DFT results

Pnnm RuP2(010) on Cmcm MgTi2O5(001) by r²SCAN+rVV10 with HSE06 band edges → valence offset (film less substrate) 1.58 eV, conduction offset (film less substrate) -1.83 eV